First-principles data

[r2SCAN+rVV10] organosilicate glass (SiCOH) with CH3/Si = 1 (Si22C22O33H66 model), one Xe atom, transition state with closest guest–host pair Xe···H at 2.90 Å, in one cell's bottleneck centred 1.88 Å from the nearest atom of the glass without the guest (remark: the glass is a bond-switching model; what the saddle joins is unconfirmed; the barrier is only a lower bound for its path; one of the path's saddles is unconfirmed, so the barrier may be too low): guest harm. vib. freq. (highest, glass fixed) = 80 cm-1, guest harm. vib. freq. (2nd highest, glass fixed) = 50 cm-1
[r2SCAN meta-GGA] interfacial Zr at coincident Cu(111)/Ru(0001), occupying the Cu lattice site 3.2 Å from the boundary plane, 0.72 nm² of interface per impurity atom, 13:12 surface cell coincidence, in-plane misorientation 16.1°, Ru slab strained by -2.7% and -2.7% (remark: not checked against measurements; an idealized interface, with no sites tried inside the Ru): segregation energy ΔE_seg from a bulk Cu substitutional site (negative if bound) = -0.24 eV